Task: estimate the r2SCAN with HSE06 band edges result for a MgPd contact to AlN(10-10) (remark: this method failed its lab check).
Answer: electron barrier 2.33 eV and hole barrier 3.28 eV

Q: What does r2SCAN with HSE06 band edges give for ErSi on AlAs(001) (remark: this method failed a lab check: a barrier's change between two contacts on one III–V crystal; this method failed a lab check: a barrier's change between two nitrides or other such compounds on Si or Ge; 4f levels left out)?
A: The electron barrier is 0.08 eV and the hole barrier is 1.91 eV.

Task: estimate the r2SCAN with HSE06 band edges result for Ir2Si on β-Ga2O3(001) (remark: this method failed its lab check).
Answer: electron barrier 0.34 eV and hole barrier 3.85 eV

Q: What does r2SCAN+rVV10 with HSE06 band edges give for the tetragonal HfH2(101)/cubic SrSe(100) interface (remark: this method failed a lab check: a barrier's change between two metals on one substrate)?
A: The electron barrier is 0.67 eV and the hole barrier is 2.26 eV.

Task: estimate the r2SCAN+rVV10 with HSE06 band edges result for the hexagonal C(0001)/rhombohedral BaNiF6(11-20) interface (remark: this method failed a lab check: a barrier's change between two metals on one substrate).
Answer: electron barrier 0.53 eV and hole barrier 3.45 eV

Q: What does r2SCAN with HSE06 band edges give for a Ni5Ga3 contact to SiGe(110) (remark: this method failed its lab check)?
A: The electron barrier is 0.54 eV and the hole barrier is 0.50 eV.

Task: estimate the r2SCAN+rVV10 with HSE06 band edges result for the Ag(001)–bixbyite-structured In2O3(110) interface.
Answer: electron barrier 0.18 eV
In the lab, Ag on In2O3 shows a Schottky barrier for electrons of 0.22 eV (single crystal, melt-grown, cleaved in ultrahigh vacuum).

Task: estimate the r2SCAN+rVV10 with HSE06 band edges result for the monoclinic HfTe3(001)/SiC(100) (F-43m) interface (remark: this method failed a lab check: a barrier's change between two metals on one substrate).
Answer: electron barrier -0.14 eV and hole barrier 2.37 eV

Q: What does r2SCAN+rVV10 with HSE06 band edges give for the cubic LaS(100)/orthorhombic LaYO3(100) interface (remark: this method failed a lab check: a barrier's change between two metals on one substrate)?
A: The electron barrier is 1.75 eV and the hole barrier is 4.61 eV.

Q: What does r2SCAN with HSE06 band edges give for TiNi3 on Ga2AsSb(110) (remark: this method failed its lab check)?
A: The electron barrier is 0.07 eV and the hole barrier is 0.35 eV.

Task: estimate the r2SCAN with HSE06 band edges result for a Cr3Ge contact to c-BN(110) (remark: this method failed its lab check).
Answer: electron barrier 2.90 eV and hole barrier 2.88 eV

Q: What does r2SCAN with HSE06 band edges give for ScIr on c-BN(110) (remark: this method failed its lab check)?
A: The electron barrier is 3.21 eV and the hole barrier is 2.58 eV.